Simulation summary

At the r2SCAN+D3(BJ) level, Al2In2Te3S3 (space group Cm, #8) (remark: doubtful: the cell and its end members may not have kept one structure) shows an enthalpy of mixing ΔH_mix from the C2/m end members InAlS3 and InAlTe3 of 37.52 meV per atom.